DFT results

Compound, Symmetry, System, Theory, Remark, Result
AuSn5P4, "I4/mmm, tetragonal", "(1 0 0)-oriented surface, 7.8 Å film", HSE06, doubtful: it includes the strain energy of another functional's geometry, surface formation energy 0.45 J/m²
Pt5Al, C2/m, "(110) surface, 10.9 Å film", r2SCAN, -, surface formation energy 1.93 J/m²
Hf2TiO6, "P42/mnm, tetragonal", "Zr substituting for Ti (Zr_Ti), 1 in 4", r2SCAN, -, energy of substitution -1.09 eV
Li2ScMnS4, P2/m, "Ti substituting for Sc, 1 in 4", r2SCAN, -, energy of substitution 1.03 eV
SrLa2, I4/mmm, "(110) surface, 7.9 Å film", HSE06, -, workfunction 2.67 eV
Co4GaAl3, "Pmmm, orthorhombic", "neutral missing Al atom (V_Al) (site 1 of 2), 32-atom cell", PBEsol, -, D(E) averaged from about 0.4 eV below to about 0.4 eV above EF 0.444 states/eV per atom
Y4RuCu3, -, "(110)-oriented film, about 7 Å thick, with Ni for the outermost Cu", PBEsol, -, calculated band gap 0.00 eV
Y2CBr2, "R-3m, rhombohedral", "isolated sheet, 3 layers", r²SCAN+D3(BJ)-ATM, -, conduction band minimum below the vacuum level 4.69 eV
TaMoRhCo, "Fmmm, orthorhombic", -, HSE06, -, calculated band gap 0.00 eV
rock-salt CdS, "Fm-3m, cubic", "Sn substituting for S (Sn_S), 1 in 16", LDA (VWN), "doubtful: the moment doesn't fit the electron count, so bands are partly filled on this k-mesh", net μ_spin per cell 1.102 μ_B; maximum local spin moment 0.166 μ_B
TaNbIn, I4mm, "Sn substituting for In, 1 in 9", PET-MAD-S 1.6 (machine-learned potential), -, energy of substitution -0.23 eV
Mn2Ga2Sn, P-3m1, "(10-10) surface, 3.8 Å film", r2SCAN, -, net magnetization 1.56 μB/atom
Cd2Hg8Se3STe6, "Pm, monoclinic", -, PBEsol, -, mixing enthalpy with respect to R3m CdHg4Se2Te3 and R3m CdHg4S2Te3 0.356 meV atom⁻¹
Fe8Al5ZnGe2, "I4mm, tetragonal", middle pair, r2SCAN, -, D(E) averaged from about 0.4 eV below to about 0.4 eV above EF 0.778 states/eV per atom; spin polarization ratio near the Fermi energy -33.53 %; net μ_spin per cell 11.59 μ_B; maximum local spin moment 2.540 μ_B
Co3Pt3Cu, "R3m, rhombohedral", -, PBEsol, -, D(E) averaged from about 0.4 eV below to about 0.4 eV above EF 1.095 states/eV per atom; spin polarization ratio near the Fermi energy -58.06 %; maximum local spin moment 1.927 μ_B
Nb6VPd, I4/mmm, "Pt substituting for Pd, 1 in 4", N12, -, D(E) averaged from about 0.4 eV below to about 0.4 eV above EF 1.064 states/eV per atom
Hg3HfS2Cl6, "P21/c, monoclinic", "Te substituting for Cl (Te_Cl) (site 2 of 3), 1 in 24", DD-RSH-CAM, -, calculated energy separation between the highest filled and lowest empty states 2.293 eV; net μ_spin per cell 1 μ_B; maximum local spin moment 0.569 μ_B
MgRuFeP2, "I-4m2, tetragonal", "Co substituting for Ru (Co_Ru), 1 in 5", r2SCAN, -, energy of substitution 0.09 eV
NiSe, "R-3m, rhombohedral", "Sb substituting for Ni (Sb_Ni), 1 in 14", rVV10, -, energy of substitution 1.24 eV
Ba2Ca7, P-31m, "(0001) surface, 9.7 Å film", LDA, doubtful: it includes the strain energy of another functional's geometry, surface formation energy 0.48 J/m²
Mg2HgS3, "Fdd2, orthorhombic", "(0 1 0)-oriented surface, 18.2 Å film", HSE12, -, calculated band gap 3.30 eV
MgCd2Y3Au2Ag, Amm2, -, SCAN, -, D(E) averaged from about 0.4 eV below to about 0.4 eV above EF 0.643 states/eV per atom
ZrTaSe4, "P-3m1, trigonal", "Bi substituting for Se (Bi_Se) (next to 3 Ta), 1 in 16", optB88-vdW, -, D(E) averaged from about 0.4 eV below to about 0.4 eV above EF 0.391 states/eV per atom
CsInVCl6, "P312, trigonal", -, r2SCAN, not the ground state, maximum local spin moment 2.574 μ_B